* β-cobalt pyrophosphate(110) slab, t_film = 15.0 Å: r2SCAN+rVV10 maximum site-projected spin moment 2.687 Bohr magnetons